Computed values

According to r²SCAN+rVV10, cubic Zn<sub>3</sub>BeTe<sub>4</sub> in #215 has a density of 5.58 g/cm³, an energy above competing phases of 12 meV/atom and a cohesive energy of 2.87 eV/atom.
Measurements on Ce3Pt3Sb4 (I-43d) find a band gap of 0.08 eV. According to DFT-HSE06, Ce3Pt3Sb4 in I-43d has a theoretical least direct gap of 0.85 eV.
According to DFT (LDA), Y4Sb3 in R-3m has a density of 6.02 g/cm³, an energy above competing phases of 166 meV/atom and a states at Fermi level of 0.54 per eV per atom.
At the Boltzmann equation in the hybrid HSE06, with Li's mass set to 108 level, tetragonal Li<sub>2</sub>CdGeTe<sub>4</sub> in #121 (temperature: 300, mass of: Li, mass: 108.0) shows a mean lattice thermal conductivity at 300 K by the Boltzmann equation in HSE06, with one element's mass changed of 2.04 W/(m K), a lattice thermal conductivity in its best direction at 300 K by the Boltzmann equation in HSE06, with one element's mass changed of 2.37 W/(m K), a lattice thermal conductivity in its worst direction at 300 K by the Boltzmann equation in HSE06, with one element's mass changed of 1.36 W/(m K), a ratio of the best direction's lattice thermal conductivity to the worst's at 300 K by the Boltzmann equation in HSE06, with one element's mass changed of 1.74, a mean lattice thermal conductivity with one isotope of each element at 300 K by the Boltzmann equation in HSE06, with one element's mass changed of 2.08 W/(m K) and a mean width of the phonons, as a share of their frequency, at 300 K by the Boltzmann equation in HSE06, with one element's mass changed of 1.96 %.